Simulation summary

HSE06-D3(BJ)//r²SCAN+rVV10 run on hydroxylated α-cristobalite SiO2(101) with 4.9 single silanols per nm², etch step (*O)2(*S)SiF + H(g) → (*O)(*S)SiF• + *OH (H• breaking the Si-O back bond, from the O side; S in place of one of the site's O neighbours), 1.63 nm^2 surface supercell (remark: this method missed its lab check on barriers; a lower path may exist; semilocal DFT tends to lower or remove radicals' barriers) finished: reaction barrier with respect to the adsorbed reactant = 1.63 eV, relative energy of the transition state, with the separated reactants as zero = 1.60 eV, reverse barrier = 0.78 eV, overall barrier (largest rise from any state to a later one) = 1.63 eV